Task: estimate the r2SCAN ΔSCF result for a pair made of a N atom occupying a S lattice site and a Nb atom occupying a W lattice site in 2H-tungsten disulfide (space group P63/mmc) (2H polytype, at the measured lattice, charge 0, atom: Nb with 1 N at 2.03 Å and 5 S at 2.45 to 2.48 Å, part of the defect) (remark: such values missed their lab check, which had only other elements).
Answer: core-level Nb 3d binding-energy shift (relative to Nb on W's site at charge -1) 0.45 eV, initial-state part of the Nb 3d shift (relative to Nb on W's site at charge -1) 0.50 eV and final-state (screening) part of the Nb 3d shift (relative to Nb on W's site at charge -1) -0.05 eV